When the (21-30) cadmium sulphide surface in P63mc (terminated by half a layer of CdS over CdS) is calculated with r2SCAN+rVV10, the surface energy σ is 0.6 J m-2. When the (310) Sr4CaO5 surface in I4/m (terminated by Sr4CaO5 over Sr4CaO5, from the bulk band edges) is calculated with r2SCAN meta-GGA, the conduction band minimum below the vacuum level is 0.2 eV.